Computed values

CH2OH adsorbed on Mo(110) precovered with 10.7 O per nm², 1.12 nm² cell / rev-vdW-DF2 (remark: the layer has a lower arrangement that the search missed) / closest C(ads)–Mo(surf) contact 2.21 Å / closest O(ads)–Mo(surf) contact 2.30 Å / C–H bond length in the adsorbate 1.10 Å / C–O bond length in the adsorbate 1.49 Å / O–H bond length in the adsorbate 0.98 Å